## aluminium fluoride (P4₂/mnm)
HSE06 results
computed electronic band gap: 10.31 eV
measured: AlF3 (R-3c): band gap = 11.0 eV (approximate value)

## CHPNF5 (Pnma)
HSE06+D3 results
computed electronic band gap: 9.08 eV

## AlTe₂I (I2₁2₁2₁)
HSE06 results
computed electronic band gap: 1.22 eV

## Ba₄MnFeHfTaO₁₁F (P4₂/mmc)
r2SCAN results
computed electronic band gap: 0.18 eV

## Zn₃O₂(CO₃) (P2₁)
r²SCAN+rVV10 results
computed electronic band gap: 1.90 eV

## ordered Ba₀.₇₅Sr₀.₂₅MgF₄ (Cm)
HSE06 results
computed electronic band gap: 9.12 eV

## MnGeO₄ (Pmn2₁)
r²SCAN+U results
computed electronic band gap: 1.48 eV

## Ni2FeGe (Fm-3m)
r2SCAN results
computed electronic band gap: 0.00 eV

## Ge₃MoN₃ (P2₁/c)
r2SCAN results
computed electronic band gap: 0.00 eV

## Ag₄TeO₅ (I4̄m2)
HSE06 results
computed electronic band gap: 1.20 eV

## Cu₂ZnGe₂ (I4₁/amd)
r2SCAN results
computed electronic band gap: 0.00 eV

## TaGa₇ (P4/mmm), non-spin-polarized
r2SCAN results
computed electronic band gap: 0.00 eV

## Na₂CdSiO₄ (I4̄2m)
HSE06 results
computed electronic band gap: 3.72 eV

## orthorhombic perovskite scandium aluminate
HSE06 results
computed electronic band gap: 4.59 eV

## Bi₂S₅ (P1)
r²SCAN+rVV10 results
computed electronic band gap: 1.62 eV

## NaTlBr2F2 (R-3m)
HSE06 results
computed electronic band gap: 2.07 eV

## 4H-AlN (P63mc)
GW (G₀W₀@r²SCAN) results
computed electronic band gap: 6.11 eV
measured: AlN (4H, P63mc): band gap = 5.9 eV (film, 298 K, approximate value, epitaxial layer on 4H-SiC, reflectance spectra)

## Cs₃SI (Pnma)
HSE06 results
computed electronic band gap: 2.11 eV

## barium monoxide (R3̄)
DD-r²SCANH with spin-orbit coupling results
computed electronic band gap: 3.88 eV
measured: BaO (Fm-3m): band gap = 4.2 eV (single crystal)

## ZrWO₄ (Cmcm)
r2SCAN results
computed electronic band gap: 0.00 eV

## Al₃O₃N (R3̄m)
HSE06 results
computed electronic band gap: 5.86 eV

## nickel digermanide (Cmce), non-spin-polarized
r2SCAN results
computed electronic band gap: 0.00 eV

## Zr₇C₂ (C2/m)
r2SCAN results
computed electronic band gap: 0.00 eV

## GaRuO₄ (I4̄m2)
r2SCAN results
computed electronic band gap: 0.39 eV